Simulation summary

Zr3Sn [Pm-3m] by HSE -> mean density of states in a window of roughly ±0.2 eV centred on EF 0.778 states/eV per atom, mean Fermi velocity ⟨vF⟩ 3.501 10⁵ m/s
CaMg₅La₂ intermetallic [I4/mmm], (100) surface plane, 7.4 Å thick by GGA-PBEsol -> mean density of states in a window of roughly ±0.2 eV centred on EF 1.049 states/eV per atom
In₂BiTe (indium bismuth telluride) [Cmcm], (110) surface plane, 9.1 Å thick by HSE -> mean density of states in a window of roughly ±0.2 eV centred on EF 0.240 states/eV per atom
IrRhZnSi (iridium rhodium zinc silicide) [F4̄3m], (110) surface plane, 8.4 Å thick by r2SCAN+D3(BJ)+SOC -> mean density of states in a window of roughly ±0.2 eV centred on EF 0.408 states/eV per atom
TaAl [I41/amd], (100) surface, 9.8 Å film by GGA-PBEsol -> mean density of states in a window of roughly ±0.2 eV centred on EF 0.742 states/eV per atom
scandium monochloride [R3̄m], sheet, 3-layer stack by rev-vdW-DF2 -> mean density of states in a window of roughly ±0.2 eV centred on EF 1.805 states/eV per atom
V₈Pt intermetallic [I4/mmm], (101) surface plane, 5.7 Å thick by GGA-PBEsol -> mean density of states in a window of roughly ±0.2 eV centred on EF 1.424 states/eV per atom
Ru₂RhNi₂Al₅ intermetallic [P4mm], (110) surface plane, 4.2 Å thick by GGA-PBEsol -> mean density of states in a window of roughly ±0.2 eV centred on EF 0.927 states/eV per atom
CaC6 [R-3m], (10-10) surface, 6.2 Å film by r²SCAN (remark: doubtful) -> mean density of states in a window of roughly ±0.2 eV centred on EF 0.237 states/eV per atom
RuCo2PtAl4 [R-3m], (11-20) surface, 6.2 Å film by r²SCAN -> mean density of states in a window of roughly ±0.2 eV centred on EF 0.597 states/eV per atom
WRuNiSi3 [R3m], (11-20) surface, 7.8 Å film by BEEF-vdW -> mean density of states in a window of roughly ±0.2 eV centred on EF 0.500 states/eV per atom
La₃Bi₇ intermetallic, (010) film, thickness ~13 Å, Sb replacing the outermost Bi atoms by HSE -> mean density of states in a window of roughly ±0.2 eV centred on EF 0.408 states/eV per atom
Mg₃Y₃RhPd₂ intermetallic [P6̄2m], (101̄0) surface plane, 6.3 Å thick by GGA-PBEsol (remark: doubtful) -> mean density of states in a window of roughly ±0.2 eV centred on EF 0.687 states/eV per atom
La₃Zn₂ intermetallic [I4/mmm] by LDA -> mean density of states in a window of roughly ±0.2 eV centred on EF 0.990 states/eV per atom
YZr5In6 [Immm], (001) surface, 6.7 Å film by r2SCAN+D3(BJ)-ATM -> mean density of states in a window of roughly ±0.2 eV centred on EF 1.191 states/eV per atom
(112̄0)-oriented indium bismuthide surface [P6̄m2], 5.1 Å thick by r2SCAN+SOC (remark: doubtful) -> mean density of states in a window of roughly ±0.2 eV centred on EF 0.546 states/eV per atom